Formula	Symmetry	Case	Method	Result
Sn$_{2}$CuAuPd	P3m1, no. 156	-	PET-OMAD-S (machine-learned potential)	lowest optical phonon at the zone centre (negative if imaginary) 23.55 cm⁻¹
(100) Ni$_{2}$Fe$_{3}$ surface	C2/m, no. 12	17.0 Å slab	PBEsol	mean distance to the nearest neighbour 2.371 Å; distance between the film's outermost nuclei 15.62 Å; shortest distance between two atoms 2.283 Å
SnGe3Si8	Cm	-	PBE	energy of formation 0.06 eV/atom
geikielite (magnesium titanium trioxide)	-	N-on-O substitution, N doping level: 4.17%	PBE	net spin moment of the cell 1 μB; largest spin moment on one atom 0.864 μB